Q: What does DFT (r2SCAN) give for Pd4Cu3 (space group C2/m)?
A: The root mean square Fermi velocity is 3.34 10⁵ m/s, the plasma frequency along the a axis is 3.76 eV, the plasma frequency along the b axis is 4.33 eV and the ω_p (E ∥ c) is 3.90 eV.

Task: estimate the r²SCAN+U result for Mg2Ti3O8 (space group P63mc).
Answer: phonon mean free path at 50% cumulative lattice thermal conductivity at room temperature (BTE, r2SCAN+U) 14.5 nm, κ_l,avg (300 K, isotopically pure, BTE, r²SCAN+U) 5.04 W m⁻¹ K⁻¹ and relative weight of four-phonon processes in the scattering of heat-conducting phonons at room temperature (r2SCAN+U Boltzmann transport) 10.2 %

Q: What does r²SCAN+rVV10 give for Co4InAs3 (space group P-6m2)?
A: The highest magnetic moment on any atom is 1.14 μ_B, the spontaneous magnetization is 0.00 T, the magnitude of the spin polarisation P at the Fermi energy is 0.00 % and the energy advantage of parallel spin alignment over the best alternative arrangement is -17 meV per magnetic atom.

Task: estimate the r²SCAN+D4 result for alpha-gallium germanium telluride.
Answer: frequency of the lowest-lying optic mode at the zone centre 41 cm^-1, highest zone-centre vibrational frequency including the LO shift 297 cm^-1 and total (electronic + ionic) dielectric constant normal to the layers 8.51

Q: What does Boltzmann equation in r²SCAN+rVV10 give for Al2Ge4O10(O2) (space group P-1)?
A: The fraction of the phonon thermal conductivity carried by interband tunneling at room temperature (r2SCAN BTE) is 2.31 %, the κ_L,max/κ_L,min at room temperature (r2SCAN, BTE) is 5.78, the lattice thermal conductivity along the least conductive direction at room temperature (BTE, r2SCAN) is 3.87 W m⁻¹ K⁻¹, the average phonon linewidth-to-frequency ratio at room temperature from the Boltzmann transport equation with r2SCAN is 1.39 %, the r2SCAN BTE lattice thermal conductivity at room temperature, averaged over x, y and z is 14.25 W m⁻¹ K⁻¹ and the r²SCAN+rVV10 κ_l,avg at room temperature and grain size d = 20 nm is 4.71 W m⁻¹ K⁻¹.

Task: estimate the r²SCAN+rVV10 result for Ba2GeTe2Se2 (space group P21/m).
Answer: ΔE_f -1.45 eV per atom

Q: What does r²SCAN+rVV10 give for Ca3(BO3)P(11-24) (space group P63/mmc)?
A: The surface energy per unit area is 1.13 J m-2.

Q: What does DFT (r2SCAN) give for the (20-21) surface of Ti2InN (space group P63/mmc)?
A: The surface energy per unit area is 1.63 J m-2.

Q: What does DFT (r2SCAN) give for Y3RuAl3Si2 (space group P-62m)?
A: The bulk elastic modulus is 100 GPa.

Task: estimate the r²SCAN+rVV10 result for Er6Ga2Al (space group Immm) (remark: 4f moments left out).
Answer: net magnetic moment μ 0.00 Bohr magnetons per atom

Task: estimate the HSE06, on the structure from r²SCANh, of the electrons alone, at long wavelengths result for Zr3GeO8 (space group I-42m).
Answer: n_HSE06 2.118 and birefringence at the HSE06 level 0.073

Task: estimate the AMSET (r²SCAN's bands fitted to HSE06's, with spin-orbit coupling) result for CdAlBiTe (space group Pca21) (temperature: 300, bands: hse06, carriers: electrons, doping: 19).
Answer: Seebeck coefficient calculated with AMSET at room temperature and an electron concentration of 10¹⁹ cm⁻³ -45 μV/K, (S²σ)_max (n-type, T = 300 K, AMSET) 8.7 μW/(cm K²), n-type PF_max at room temperature (AMSET, best axis) 10.2 μW/(cm K²), thermoelectric power factor (PF) anisotropy ratio, best/worst axis, with electron doping optimised for the best axis (AMSET, T = 300 K) 1.4 and ZT at optimal n-type doping (T = 300 K, assumed κ_L) 0.21

Q: What does r²SCAN+rVV10 give for LiSbTe2 (space group R-3m)?
A: The computed band gap is 0.95 eV.

Task: estimate the hybrid DFT (HSE06) result for Ag2Ga2Te3S (space group C2).
Answer: computed band gap 1.44 eV

Q: What does r²SCAN+U+rVV10 give for Co3Sb4O6F6 (space group R3)?
A: The ΔE_f is -1.90 eV per atom.

Task: estimate the Eliashberg theory (on r²SCAN's linear response, with PBEsol's spin-orbit correction) result for NaSn5 (space group P-421m).
Answer: electronic heat capacity coefficient calculated with r2SCAN, after any correction for spin-orbit interaction 3.64 mJ/(mol K²), anisotropic Migdal–Eliashberg critical temperature T_c (r²SCAN, SOC-corrected where applicable) 1.6 K, electron-phonon mass enhancement parameter λ at the r2SCAN level, after any spin-orbit coupling correction 0.54, r2SCAN superconducting transition temperature from isotropic Eliashberg theory including any spin-orbit correction 0.9 K, clean-limit London penetration depth (r2SCAN, with any spin-orbit correction) 58 nm and ξ_clean (r²SCAN, incl. spin-orbit coupling correction, if any) 1078 nm